Calculated properties

- monoclinic ZrO2 in P2_1/c, #14, manganese at an interstitial site (Mn_i): DFT (r2SCAN) distance from the Mn atom to its nearest neighbour, O (charge +4) 1.83 Å, distance from the Mn atom to its nearest neighbour, O (charge +3) 1.85 Å, distance from the Mn atom to its nearest neighbour, O (charge -1) 1.91 Å, distance from the Mn atom to its nearest neighbour, O (charge -2) 1.94 Å